DFT results

With r2SCAN+rVV10 on r2SCAN geometries, we obtain for the recoil ejection of ZnCl from the surface of a-InGaZnO₄ dosed with 6.0 HCl per nm², starting from the bare surface (outward-normal kick to the whole ZnCl group, 1 Zn-O and 2 Zn-Cl bonds to the surface, Zn 1.76 Å below the highest atom, 1.16 nm² cell, 0 K) (remark: not checked against measurements; a learned potential made the glass) a frozen-atom removal energy (to take neutral ZnCl far away with every atom frozen) of 6.54 eV. Calculations on an interface-adjacent H interstitial in the Si₃N₄/GaN(1-100) heterostructure (0.0 Å into GaN from interface 2, bonded to 1 N in charge state +1 and to 1 Si in charge state -1) with TASK (remark: one site in one model; the defect moves or rebonds away from this site; the H stays a proton, with its electrons on the stack's own atoms; its depth differs with its charge; the same calculation in HSE06 missed its lab check) yield an effective correlation energy U (charge 0) of -1.68 eV.